wurtzite CdS (P63mc) with Ga on 2.78% of the Cd sites (5.5×10²⁰ cm⁻³), periodic array of neutral dopants, at the undoped r2SCAN+rVV10 lattice, no spin-orbit coupling / DFT-r2SCAN (remark: not checked against measurements) / band velocity relative to the undoped band's (corrected for the array's band folding, at the Fermi surface) 0.99 / spectral weight kept by the unfolded band (at the Fermi surface) 90 % / share of the band on Ga (at the Fermi surface) 6.1 % / share of the band on the replaced atom before doping (at the Fermi surface) 1.3 %
the reaction Nb(CH3)* → Nb* + CH3* on Si-terminated NbSi2(10-12) precovered with 9.8 Si per nm², 1.53 nm² cell / rev-vdW-DF2 (remark: the surface itself rearranges) / Nb-C distance in the transition state (breaking bond) 3.11 Å / magnitude of the transition state's imaginary frequency (rigid slab) 90 cm-1 / net Bader charge on the adsorbate in the transition state 0.16 e / zero-point correction to the forward barrier 0.06 eV
amorphous In-Ga-Zn oxide (In:Ga:Zn = 2:1:3), O atom (bonded to 1 In, 2 Ga and 1 Zn; to 2 Ga and 1 Zn without the defect; 3.96 Å from the defect) at an O vacancy holding two H (charge +2; as one H on metal and a hydroxyl; the missing O was bonded to 3 In and 1 Zn; nearest metals In at 2.0 Å, Zn at 2.3 Å, In at 2.4 Å, In at 2.8 Å and Zn at 2.8 Å) / DFT-r2SCAN (remark: such values missed their lab check; a learned potential made the glass) / quadrupole coupling C_Q of ¹⁷O 2.88 MHz / field-gradient asymmetry η 0.73
surface reaction Si3H8_ad → SiH3SiHSiH3_ad + H_ad on Si-terminated NiSi2(111) in the presence of 15.6 coadsorbed Ni per nm², lateral cell area: 1.15 nm² / harmonic transition-state theory on optB88-vdW//rev-vdW-DF2 (remark: the same calculation in rev-vdW-DF2 missed its lab check on clean surfaces' barriers; an adsorbate has partly split; it may split as it lands; the barrier may be far too high, as the path may not begin at the reactant's lowest pose) / log10 of the forward rate constant in s⁻¹ (200 °C) 5.7 / log10 of the forward rate constant in s⁻¹ (300 °C) 7.0 / log10 of the forward rate constant in s⁻¹ (400 °C) 7.9
gaseous Se(NEtMe)2, name: bis(ethylmethylamido)selenium / binary-encounter-Bethe (BEB) theory on G0W0 levels//ωB97X-D3(BJ) (remark: not checked against measurements) / total electron-impact ionization cross section at 70 eV 27.6 Å² / total electron-impact ionization cross section at 100 eV 26.6 Å² / total electron-impact ionization cross section at 200 eV 20.8 Å² / total electron-impact ionization cross section at 500 eV 12.0 Å² / total electron-impact ionization cross section at 1000 eV 7.25 Å²
α-Al2O3 in R-3c, interstitial Ta, charge +2, spin 1/2, about Ci symmetry, nucleus: Al with 6 O at 1.80 to 2.00 Å, 2.91 Å from the atom with the most spin, mean of 2 alike / r²SCAN on HSE06 geometries (remark: this charge is never the stable one; the isotropic part lacks core polarization) / isotropic ²⁷Al hyperfine coupling a 13.1 MHz / axial ²⁷Al hyperfine coupling b (A∥ = a + 2b) 0.65 MHz
4H-SiC in P63mc, P on C's site next to interstitial H, on the hexagonal site of C, net spin 0 μB at charge +2 and 1 μB at charge +1, in a metastable form at charge +2 / DD-r²SCAN (remark: one charge is never the lowest (negative U); the pair isn't bound at some charges) / transition level above valence band (+2/+1) 1.73 eV / transition level below conduction band (+2/+1) 1.78 eV
(101) surface of α-cristobalite SiO2 with a single-silanol density of 4.9 nm⁻², C atom (in C5H7NiO2; bonded to 3 H and C; one of 2 alike) of the adsorbed product of the step O-H* + Ni(acac)2 → O-Ni(acac)* + Hacac, surface coverage 0.61 nm⁻² / r²SCAN on r²SCAN+rVV10 geometries (remark: the product may have lower forms) / Bader charge of C (ground state) -0.03 e / Bader charge of C (with the core hole, counting its charge) -1.13 e / adsorbate's gain of Bader electrons with the core hole (which overstates the charge transfer) 0.09 / range of the initial-state C 1s shifts over the like atoms (highest less lowest) 0.07 eV
β-Si3N4(10-10) with 4.5 NH2 and 4.5 NH per nm², band of the antisymmetric N-H stretch of hydrogen-bonded NH2 bonded to Si (one mode per cell) at the reacting site after the step N-H* + SiMe3(NMe2) → N-SiMe3* + HNMe2, 1.3 nm² cell / r²SCAN+rVV10 (remark: not checked against measurements; the product may have lower forms) / infrared intensity (per cell, field normal to the surface) 8.0 km/mol
the aqueous cleavage of the Al-Sb bond of AlCl2(H2O)-SbH2 (a cluster model of AlSb) by HF, 3 further explicit waters, etchant at 1 mol/L, a path on which the metal first binds the new group / r²SCAN-D4/SMD//B3LYP-D4 (remark: this method missed its lab check; the metal has fewer neighbors than in many solids, so may react far more easily than its film; the metal may hold too few waters; ωB97M-V's barriers on metals are below measured ones) / Gibbs energy barrier at 25 °C (largest rise from the reactants or any minimum reached first) 38.5 kJ/mol / log10 of the Eyring rate per bond in s⁻¹ (25 °C, 1 mol/L of etchant) 6.1
IrSi in Pnma, free-standing 3.14 nm thick (001) film, 40 atomic layers, both faces Si-terminated and cut 0.89 Å above the next Ir layer, 300 K, current along [010], by projection on atomic spheres / DFT-r2SCAN / share of the ballistic conductance (layer 13 from the top, Si) 0.3 % / share of the ballistic conductance (layer 14 from the top, Ir) 4.7 % / share of the ballistic conductance (layer 15 from the top, Ir) 4.8 % / share of the ballistic conductance (layer 16 from the top, Si) 0.4 % / share of the ballistic conductance (layer 17 from the top, Si) 0.3 % / share of the ballistic conductance (layer 18 from the top, Ir) 4.8 %
CHCHO(a) → C2H2(a) + O(a) on the Ir(100) facet / harmonic transition-state theory on RPBE//rev-vdW-DF2 / log10 of the forward rate constant in s⁻¹ (200 °C) 3.8 / log10 of the forward rate constant in s⁻¹ (300 °C) 5.4 / log10 of the forward rate constant in s⁻¹ (400 °C) 6.5 / log10 of the backward rate constant in s⁻¹ (300 °C, per site at unit coverages) 0.8
(Zn, Sn)-codoped w-AlN with Zn on 25% and Sn on 25% of cation sites, fully relaxed, one Al24Zn12Sn12N48 SQS, uniform switching through the layered hexagonal (P6_3/mmc) structure / DFT-r2SCAN (remark: not checked against measurements) / switching barrier 302.3 meV per formula unit / energy of the reversed state relative to the start, with the dopants left in place -3.2 meV per formula unit / spontaneous polarization (half the charge switched along c) 126.4 μC/cm²
HF-mediated cleavage, with HCl, of the Si–N bond in the SiO_xN_y cluster Si(OSiH3)2(NH2)–NHSiH3 in aqueous solution, 3 extra explicit H2O, [preassociated etchant] = 1 M, associative mechanism / LC-ωPBE-D3(BJ)/SMD//B3LYP-D4 (remark: this method missed its lab check; the change with temperature is unreliable; probably overstates the barrier, as another protonated group would leave first; another path, with a much lower barrier, may be taken instead; ωB97M-V's Si-N barriers are far below those from measured etch rates) / log10 of the Eyring rate per bond in s⁻¹ (80 °C, 1 mol/L of preassociated etchant) 7.3
Mo3Al in No. 223, Cr3Si-type, (001)[010] shear, other stress components relaxed / DFT-PBEsol (remark: not checked against measurements) / engineering shear strain at the peak stress 31.5 %
F-43m GaSb containing 5.5×10²⁰ cm⁻³ of C_Sb defects (3.12% of Sb sites), periodic impurity array (q = 0), undoped r2SCAN+rVV10 latt. params., w/o SOC / DFT-r2SCAN (remark: the same calculation in HSE06 missed its lab check) / rise of the absorption edge (undoped host with as many holes in rigid bands) 0.487 eV / optical effective mass (undoped host with as many holes in rigid bands) 0.320 m_e / unscreened plasma energy (undoped host with as many holes in rigid bands) 1.54 eV